DFT results

According to r2SCAN, Cs2SrMg2S4 [C2/m] (+1.6% biaxial strain in the (001) plane) has a lowest ω$_{opt}$(Γ) (< 0 if imaginary) of 37.22 1/cm. According to mTASK, Sc3GaO6 [P-3m1] (on the lattice of Sc3InO6) has a computed E$_{g}$ of 3.64 eV. At the LAK level, tetragonal CuAuTi$_{4}$ [P4/mmm] (remark: doubtful: it includes the strain energy of another functional's geometry) shows a heat of formation of -0.19 eV atom⁻¹. According to PET-OMAD-S (machine-learned potential), FeNi3Al4 [P4/mmm] (+2.4% biaxial strain in the (100) plane, other dimensions held) has a strain-induced change in total energy of 13.56 meV atom⁻¹ and a mean in-plane normal stress in the tension-positive convention of 7.357 GPa.